Calculated properties

[HSE03] Zr2CaBaO6 (I-42m, tetragonal) (remark: doubtful: it includes the strain energy of another functional's geometry): mixing enthalpy with respect to I4/mcm BaZrO3 and I4/mcm CaZrO3 = 14.40 meV atom⁻¹